Relaxed structures from a DFT study of Ga on In's site at the P core of the 90° Shockley partial in InP (F-43m)

They can include metastable forms and reference structures, such as a clean host or a free molecule. Learned potentials proposed many of the starting structures, and made any amorphous part.

The defect in the dipole's cell (GaIn287P288, charge -2), relaxed in r2SCAN:
576
Lattice="20.4103 -20.5032 0.021 22.9027 20.5032 -0.0398 0 0 16.707" pbc="T T T"
P 21.236 -17.518 0.043
In 23.627 -16.654 0.032
P 16.285 -14.087 0.031
P 23.52 -14.094 0.015
In 18.703 -13.237 0.023
P 11.415 -10.668 0.034
P 18.679 -10.673 0.012
In 13.841 -9.802 0.011
In 8.949 -6.37 0.026
P 37.689 -3.914 0.01
P 8.852 -3.814 0.027
In 3.971 -2.986 0.034
P 39.775 -0.447 -0.001
In 8.191 0.405 0.044
P 36.893 2.936 0.03
In 39.302 3.852 0.011
P 31.886 6.348 0.022
P 24.597 6.424 -0.017
P 17.441 6.453 -0.012
In 34.309 7.247 0.006
In 19.831 7.296 -0.015
In 27.023 7.262 -0.013
P 19.834 9.846 -0.003
P 27.051 9.825 -0.006
In 15.034 10.646 0.003
In 22.234 10.694 -0.007
In 29.473 10.68 0.004
P 14.974 13.189 0.03
P 22.179 13.248 0.003
P 29.438 13.244 -0.006
In 17.367 14.046 -0.014
In 24.585 14.098 -0.003
P 24.465 16.653 -0.001
In 19.639 17.499 -0.001
P 3.587 -0.444 0.109
In 1.177 0.434 0.08
In 31.887 3.76 0.058
In 33.201 -3.081 0.219
In 14.546 0.6 0.193
P 33.944 -0.615 0.833
In 12.059 0.598 1.464
P 35.967 -0.613 1.81
P 12.752 -3.719 1.935
P 29.994 -0.502 1.913
P 31.833 -7.363 2.045
In 12.672 -6.299 2.039
P 27.217 -3.866 2.041
In 29.618 -3.045 2.041
P 22.935 -0.426 2.037
In 25.379 0.445 1.955
P 11.429 3.041 2.013
P 25.708 2.991 2.037
In 28.172 3.808 2.036
In 6.762 3.895 2.042
In 13.787 3.956 2.037
In 9.068 7.28 2.025
P 17.633 -17.507 2.132
In 20.039 -16.65 2.128
P 19.914 -14.093 2.11
P 27.086 -14.062 2.07
In 15.026 -13.273 2.118
In 22.319 -13.242 2.1
P 15.035 -10.688 2.106
P 22.285 -10.684 2.09
P 29.448 -10.684 2.067
In 31.858 -9.895 2.066
In 10.215 -9.766 2.127
In 17.461 -9.826 2.102
In 24.685 -9.822 2.083
P 17.519 -7.257 2.1
P 24.721 -7.267 2.073
P 10.231 -7.177 2.114
In 19.947 -6.405 2.083
In 27.122 -6.422 2.064
P 5.228 -3.824 2.133
P 20.091 -3.843 2.085
In 36.509 -3.122 2.115
In 22.515 -2.967 2.056
In 15.277 -2.923 2.06
P 15.905 -0.436 2.116
In 18.276 0.434 2.101
In 40.856 0.443 2.111
P 4.402 2.974 2.095
P 18.506 2.991 2.074
In 35.545 3.706 2.097
In 20.899 3.865 2.073
P 35.505 6.313 2.085
P 21 6.423 2.079
P 28.245 6.382 2.064
P 13.836 6.491 2.062
In 30.679 7.235 2.111
In 16.243 7.276 2.076
In 23.406 7.282 2.078
P 16.236 9.818 2.09
P 23.432 9.84 2.087
P 30.705 9.819 2.092
In 18.625 10.683 2.088
In 25.846 10.692 2.086
P 18.558 13.233 2.095
P 25.808 13.253 2.091
In 20.951 14.092 2.087
In 28.226 14.119 2.092
P 20.829 16.645 2.095
In 23.218 17.508 2.082
P 22.857 20.057 2.089
In 34.218 -6.544 2.184
In 7.65 -2.92 2.158
In 4.812 0.43 2.173
P 33.024 2.878 2.206
P 34.163 -4.015 2.34
P 7.262 -0.379 2.271
In 32.31 0.399 2.514
P 12.323 -0.418 3.856
In 28.815 0.413 3.976
P 30.625 -4.091 4.11
P 23.669 -3.85 4.144
In 26.074 -2.989 4.123
In 11.645 -2.884 4.095
P 26.424 -0.443 4.094
P 39.563 -0.436 4.117
In 37.069 0.408 4.119
P 29.353 2.934 4.148
P 14.921 2.988 4.115
In 10.271 3.936 4.115
In 24.513 3.851 4.138
P 10.259 6.476 4.114
P 21.232 -17.523 4.214
In 23.629 -16.666 4.204
P 16.273 -14.109 4.202
P 23.505 -14.11 4.189
In 18.691 -13.253 4.196
In 25.899 -13.257 4.175
P 11.421 -10.682 4.206
P 18.673 -10.69 4.186
P 25.848 -10.706 4.17
In 28.246 -9.88 4.159
In 13.834 -9.771 4.186
In 21.085 -9.835 4.178
P 21.135 -7.275 4.17
P 28.239 -7.342 4.154
P 13.864 -7.184 4.16
In 30.655 -6.607 4.159
In 16.315 -6.365 4.186
In 23.54 -6.406 4.158
In 9.031 -6.244 4.207
P 37.663 -3.876 4.242
P 16.43 -3.8 4.189
P 9.07 -3.637 4.214
In 3.933 -2.995 4.208
In 18.898 -2.963 4.171
P 3.541 -0.451 4.201
P 19.36 -0.431 4.226
In 1.129 0.426 4.201
In 14.716 0.412 4.191
In 21.792 0.438 4.161
P 22.089 2.99 4.151
P 36.846 2.965 4.173
P 7.882 3.101 4.151
In 17.31 3.845 4.153
In 39.281 3.829 4.167
P 17.402 6.404 4.169
P 24.619 6.415 4.155
P 31.874 6.36 4.222
In 34.312 7.229 4.18
In 12.654 7.294 4.157
In 19.796 7.27 4.166
In 27.045 7.264 4.158
P 12.636 9.829 4.156
P 19.811 9.827 4.179
P 27.082 9.837 4.166
In 15.046 10.619 4.192
In 22.212 10.686 4.173
In 29.505 10.722 4.179
P 15.01 13.149 4.235
P 22.153 13.241 4.181
P 29.51 13.305 4.171
In 17.368 14.076 4.197
In 24.56 14.091 4.174
P 24.432 16.646 4.175
In 19.609 17.526 4.172
In 31.846 3.78 4.284
In 32.92 -3.146 4.406
In 8.375 0.585 4.399
P 32.198 -0.658 4.921
In 10.857 0.59 5.661
P 30.16 -0.674 5.856
P 29.443 -10.693 6.249
In 27.099 -6.461 6.245
P 27.155 -3.91 6.221
P 20.102 -3.849 6.248
In 29.555 -3.166 6.183
In 22.527 -2.979 6.244
P 36.05 -0.452 6.248
P 22.95 -0.44 6.246
In 25.362 0.449 6.227
In 40.777 0.422 6.234
P 11.44 3.041 6.18
P 18.484 2.984 6.244
P 25.696 2.995 6.236
In 20.892 3.847 6.235
In 28.147 3.827 6.229
In 13.824 3.877 6.222
P 13.83 6.434 6.238
P 20.997 6.409 6.247
In 9.065 7.269 6.215
In 23.405 7.267 6.242
P 22.831 20.072 6.237
P 17.595 -17.52 6.301
In 20.009 -16.67 6.296
P 19.897 -14.109 6.288
P 27.081 -14.074 6.276
In 22.304 -13.258 6.278
In 15.066 -13.234 6.294
P 15.052 -10.661 6.27
P 22.269 -10.698 6.27
In 31.847 -9.88 6.273
In 10.221 -9.778 6.297
In 17.477 -9.819 6.275
In 24.668 -9.837 6.255
P 31.819 -7.351 6.293
P 17.533 -7.256 6.262
P 24.695 -7.285 6.251
P 10.233 -7.187 6.291
In 34.213 -6.529 6.335
In 19.958 -6.406 6.263
In 12.672 -6.303 6.272
P 5.204 -3.852 6.282
P 12.742 -3.717 6.276
In 36.439 -2.987 6.317
In 7.613 -2.927 6.278
In 15.247 -2.908 6.3
P 7.001 -0.438 6.325
In 4.633 0.418 6.317
In 18.12 0.438 6.299
P 4.386 2.977 6.277
In 35.63 3.82 6.304
In 6.758 3.881 6.266
P 28.241 6.395 6.254
P 35.553 6.394 6.27
In 16.226 7.265 6.262
In 30.674 7.252 6.304
P 16.228 9.812 6.289
P 23.43 9.827 6.253
P 30.703 9.83 6.274
In 18.615 10.688 6.269
In 25.844 10.675 6.253
P 18.548 13.239 6.294
P 25.798 13.235 6.254
In 20.939 14.108 6.267
In 28.213 14.097 6.251
P 20.811 16.664 6.267
In 23.201 17.523 6.258
P 34.144 -4.009 6.417
P 15.659 -0.37 6.413
P 33.192 2.967 6.359
In 33.627 0.453 6.69
P 10.581 -0.438 8.034
P 26.655 -0.444 8.228
In 29.184 0.377 8.151
In 25.887 -13.217 8.348
P 25.854 -10.673 8.345
In 28.257 -9.852 8.335
P 28.258 -7.312 8.338
P 13.894 -7.234 8.337
P 30.656 -3.972 8.316
P 16.482 -3.841 8.344
P 23.692 -3.841 8.336
In 18.927 -2.984 8.343
In 26.105 -2.966 8.321
In 11.27 -2.907 8.267
P 19.363 -0.449 8.334
In 21.768 0.442 8.314
P 29.412 2.936 8.287
P 7.939 2.981 8.332
P 22.073 2.992 8.328
P 15.005 3.114 8.329
In 10.298 3.898 8.278
In 17.379 3.912 8.338
In 24.497 3.859 8.322
P 10.257 6.444 8.298
P 24.602 6.417 8.336
P 17.44 6.454 8.346
In 12.65 7.28 8.327
In 19.83 7.298 8.337
In 27.029 7.253 8.344
P 12.631 9.823 8.347
P 19.833 9.848 8.348
P 27.054 9.817 8.347
In 22.231 10.7 8.341
P 29.439 13.24 8.349
P 22.173 13.254 8.345
In 24.578 14.104 8.341
P 24.454 16.658 8.335
P 21.218 -17.526 8.384
In 23.611 -16.667 8.379
P 16.277 -14.102 8.386
P 23.505 -14.108 8.366
In 18.692 -13.246 8.38
P 11.419 -10.683 8.391
P 18.675 -10.68 8.368
In 13.842 -9.808 8.367
In 21.089 -9.826 8.361
P 21.147 -7.264 8.358
In 30.656 -6.501 8.396
In 8.95 -6.373 8.38
In 16.334 -6.396 8.353
In 23.563 -6.402 8.356
P 37.623 -3.851 8.41
P 8.853 -3.817 8.381
In 3.961 -2.983 8.377
P 3.548 -0.444 8.438
P 39.669 -0.435 8.35
In 37.192 0.342 8.434
In 1.121 0.421 8.379
In 8.192 0.405 8.397
P 36.863 2.929 8.374
In 31.894 3.755 8.441
In 39.267 3.829 8.363
P 31.89 6.345 8.387
In 34.319 7.226 8.375
In 15.028 10.661 8.376
In 29.475 10.674 8.365
P 14.953 13.201 8.44
In 17.328 14.108 8.377
In 19.586 17.523 8.356
In 33.001 -3.064 8.488
In 14.544 0.602 8.545
P 33.659 -0.707 8.869
In 12.059 0.599 9.819
P 12.752 -3.722 10.287
In 25.403 0.433 10.314
P 27.088 -14.059 10.422
P 22.288 -10.685 10.447
P 29.453 -10.679 10.419
In 24.688 -9.823 10.442
P 24.742 -7.27 10.445
In 19.945 -6.404 10.443
In 27.153 -6.432 10.448
In 12.671 -6.302 10.391
P 27.203 -3.88 10.417
P 20.095 -3.842 10.442
In 29.612 -3.089 10.435
In 22.522 -2.966 10.418
In 15.277 -2.926 10.41
P 29.994 -0.547 10.358
P 22.949 -0.426 10.393
In 18.276 0.431 10.448
In 40.865 0.431 10.427
P 4.397 2.976 10.441
P 11.429 3.042 10.368
P 18.508 2.988 10.424
P 25.716 2.984 10.395
In 28.184 3.795 10.397
In 6.759 3.897 10.394
In 20.901 3.862 10.42
In 13.789 3.951 10.394
P 21.003 6.42 10.426
P 28.251 6.372 10.422
P 13.842 6.485 10.425
In 9.07 7.286 10.381
In 16.245 7.281 10.434
In 23.407 7.282 10.425
P 23.433 9.841 10.431
In 18.626 10.692 10.436
In 25.846 10.695 10.433
P 18.564 13.239 10.439
P 25.807 13.257 10.434
In 20.954 14.101 10.433
In 28.224 14.123 10.44
P 20.828 16.649 10.426
In 23.214 17.511 10.422
P 22.871 20.059 10.422
P 17.622 -17.514 10.481
In 20.025 -16.657 10.474
P 19.917 -14.097 10.463
In 15.024 -13.281 10.476
In 22.32 -13.244 10.455
P 15.037 -10.693 10.461
In 10.217 -9.774 10.48
In 17.461 -9.827 10.457
In 31.849 -9.843 10.455
P 17.518 -7.257 10.456
P 10.23 -7.184 10.467
P 5.223 -3.82 10.476
In 7.645 -2.918 10.507
In 36.477 -2.876 10.505
P 15.905 -0.439 10.464
P 36.029 -0.396 10.547
In 4.794 0.429 10.502
In 35.577 3.653 10.491
P 35.515 6.283 10.451
In 30.689 7.219 10.481
P 16.24 9.823 10.451
P 30.707 9.808 10.453
P 31.774 -7.302 10.554
In 34.174 -6.439 10.565
P 34.145 -3.912 10.621
P 7.248 -0.378 10.616
P 33.055 2.828 10.56
In 32.402 0.301 10.779
P 12.322 -0.42 12.208
In 11.642 -2.885 12.446
In 28.819 0.407 12.369
In 37.415 0.415 12.441
P 23.523 -14.096 12.541
In 18.71 -13.236 12.549
In 25.917 -13.231 12.527
P 18.684 -10.676 12.541
P 25.885 -10.674 12.524
In 13.832 -9.775 12.537
In 21.096 -9.825 12.533
In 28.286 -9.831 12.511
P 21.144 -7.267 12.527
P 28.402 -7.282 12.511
P 13.86 -7.186 12.513
Ga 30.66 -6.553 12.511
In 16.309 -6.365 12.539
In 23.55 -6.401 12.518
P 30.655 -4.195 12.483
P 37.699 -3.867 12.537
P 16.427 -3.8 12.542
P 23.675 -3.845 12.51
In 18.894 -2.962 12.522
In 26.082 -2.988 12.499
P 3.554 -0.447 12.547
P 26.424 -0.443 12.472
In 1.147 0.434 12.535
In 14.717 0.405 12.542
In 21.786 0.441 12.506
P 29.364 2.927 12.515
P 14.924 2.979 12.467
P 22.087 2.993 12.502
P 7.88 3.105 12.504
In 17.312 3.84 12.504
In 10.27 3.941 12.468
In 24.511 3.854 12.485
In 39.308 3.856 12.533
P 17.408 6.399 12.519
P 24.617 6.419 12.504
P 10.262 6.482 12.469
In 34.316 7.218 12.528
In 12.657 7.301 12.513
In 19.801 7.265 12.513
In 27.041 7.271 12.503
P 12.645 9.836 12.513
P 19.82 9.82 12.519
P 27.079 9.844 12.515
In 15.047 10.654 12.54
In 22.218 10.686 12.52
In 29.503 10.725 12.529
P 22.164 13.24 12.522
P 29.507 13.309 12.521
In 17.382 14.096 12.534
In 24.567 14.094 12.521
P 24.436 16.648 12.516
In 19.655 17.522 12.531
P 21.235 -17.514 12.562
In 23.633 -16.655 12.553
P 16.298 -14.085 12.558
P 11.42 -10.69 12.56
In 9.028 -6.242 12.557
P 9.066 -3.635 12.564
In 3.936 -2.992 12.555
P 19.356 -0.43 12.575
P 39.835 -0.434 12.576
P 36.912 2.966 12.576
In 31.881 3.713 12.638
P 31.888 6.315 12.584
P 15.015 13.189 12.573
In 32.935 -3.146 12.73
In 8.366 0.587 12.745
P 32.279 -0.656 13.356
In 10.851 0.589 14.009
P 30.21 -0.671 14.232
P 31.778 -7.274 14.495
In 29.617 -3.162 14.531
P 36.245 -0.465 14.537
P 11.438 3.039 14.531
P 19.92 -14.09 14.642
P 27.089 -14.062 14.629
In 15.073 -13.227 14.641
In 22.325 -13.242 14.631
P 15.053 -10.655 14.624
P 22.291 -10.682 14.622
P 29.455 -10.675 14.604
In 10.217 -9.774 14.643
In 17.478 -9.814 14.626
In 24.69 -9.82 14.606
In 31.843 -9.821 14.597
P 17.529 -7.252 14.614
P 24.745 -7.268 14.594
P 10.229 -7.184 14.642
In 19.953 -6.402 14.612
In 27.159 -6.445 14.576
In 12.669 -6.302 14.624
P 27.205 -3.894 14.586
P 5.201 -3.848 14.634
P 20.094 -3.846 14.602
P 12.739 -3.716 14.628
In 22.516 -2.973 14.597
In 36.533 -3.012 14.623
In 7.612 -2.925 14.63
P 22.926 -0.434 14.599
In 18.117 0.438 14.65
In 25.329 0.463 14.572
In 40.967 0.455 14.642
P 4.387 2.984 14.63
P 18.484 2.983 14.597
P 25.688 3.006 14.587
In 20.89 3.849 14.586
In 28.138 3.85 14.566
In 6.759 3.89 14.619
In 13.825 3.867 14.571
P 13.837 6.422 14.582
P 20.997 6.41 14.599
P 28.235 6.412 14.602
P 35.559 6.404 14.63
In 30.675 7.248 14.64
In 9.072 7.284 14.569
In 16.23 7.263 14.607
In 23.404 7.27 14.592
P 16.237 9.81 14.625
P 23.429 9.83 14.605
P 30.702 9.828 14.622
In 18.628 10.67 14.61
In 25.843 10.679 14.604
P 18.58 13.218 14.612
P 25.798 13.24 14.607
In 20.968 14.093 14.62
In 28.213 14.102 14.603
P 20.851 16.644 14.62
In 23.236 17.517 14.618
P 22.966 20.074 14.632
P 17.633 -17.505 14.67
In 20.039 -16.65 14.657
In 34.199 -6.493 14.657
In 15.243 -2.909 14.652
P 7.001 -0.435 14.679
In 4.632 0.424 14.672
P 33.246 2.909 14.744
In 35.671 3.835 14.65
P 34.203 -3.955 14.763
P 15.657 -0.372 14.766
In 33.906 0.414 15.054
P 10.58 -0.436 16.385
In 29.116 0.416 16.445
In 11.269 -2.905 16.62
P 26.618 -0.432 16.571
In 37.371 0.39 16.616
P 29.398 2.961 16.623
In 10.297 3.897 16.629
P 10.258 6.444 16.649
In 25.902 -13.198 16.703
P 25.877 -10.65 16.699
In 21.094 -9.82 16.709
In 28.282 -9.817 16.689
P 21.15 -7.259 16.7
P 28.308 -7.266 16.688
P 13.892 -7.23 16.69
In 16.331 -6.394 16.707
In 23.566 -6.398 16.683
In 30.71 -6.432 16.658
P 30.792 -3.871 16.675
P 16.476 -3.839 16.699
P 23.692 -3.837 16.681
In 18.92 -2.982 16.696
In 26.101 -2.96 16.66
P 19.352 -0.447 16.69
In 21.753 0.45 16.669
P 7.938 2.982 16.684
P 22.067 2.998 16.683
P 15.005 3.112 16.683
In 17.38 3.911 16.69
In 24.489 3.868 16.672
In 12.652 7.277 16.658
P 12.634 9.821 16.653
